Computed values

(2×2)-O_hcp/Ru(0001) at θ_O = 0.25, O atom (bonded to C, and to Ru of the surface) of intact adsorbed COS, adsorbed at a surface density of 0.99 × 10¹⁴ per cm² | r²SCAN+rVV10 (remark: partly dissociated, with a bond stretched by over 18%; at best metastable, as a reacted form is lower) | bond distance R(O–C): 1.25 Å | d(O–Ru_surf): 2.26 Å | z coordinate relative to the highest non-hydrogen atom of the slab without adsorbate: 0.9 Å
hydroxylated α-Al2O3(0001) surface with 15.3 bridging OH groups per nm², O atom (in C3H7AlO; bonded to C and Al) of the adsorbed product of the step O-H* + O-AlMe(OiPr)* → (O)2Al(OiPr)* + CH4 (earlier: AlMe2(OiPr) monomer binds at O-H and loses Me as CH4), adsorbed at a surface density of 0.73 × 10¹⁴ per cm² | r²SCAN+rVV10 (remark: the product may have lower forms) | bond distance R(O–C): 1.41 Å | bond distance R(O–Al): 1.69 Å | z coordinate relative to the highest non-hydrogen atom of the slab without adsorbate: 2.7 Å
clean RuAl(110) surface, O atom (bonded to C, and to Al and Ru of the surface) of intact adsorbed hexafluoroacetylacetone (enol), adsorbed at a surface density of 1.00 × 10¹⁴ per cm² | r²SCAN+rVV10 | bond distance R(O–C): 1.37 Å | d(O–Al_surf): 1.92 Å | d(O–Ru_surf): 2.20 Å | z coordinate relative to the highest non-hydrogen atom of the slab without adsorbate: 1.5 Å
OH-terminated amorphous InGaZnO4 (6.9 OH nm⁻²), O atom (in C6H15O3Si; bonded to C and Si; accepting an H bond from O; one of 2 alike) of the adsorbed product of the step O-H* + Si(OEt)4 → O-Si(OEt)3* + EtOH, adsorbed at a surface density of 0.86 × 10¹⁴ per cm² | r²SCAN+rVV10 (remark: one small patch, and a learned potential made the glass; the surface is metastable, as it has a lower form; the product may have lower forms) | bond distance R(O–C): 1.43 Å | bond distance R(O–Si): 1.64 Å | H···A distance as acceptor A in O–H···A: 2.01 Å | z coordinate relative to the highest non-hydrogen atom of the slab without adsorbate: 1.5 Å
OH/H-terminated Si(100)-(2×1) (one of each per dimer, all OH on the same side of the dimer row), O atom (in CO; bonded to C) of reacted CO (inserted into a surface Si-Si bond), adsorbed at a surface density of 0.85 × 10¹⁴ per cm² | r²SCAN+rVV10 (remark: other products may be lower) | bond distance R(O–C): 1.22 Å | z coordinate relative to the highest non-hydrogen atom of the slab without adsorbate: 0.7 Å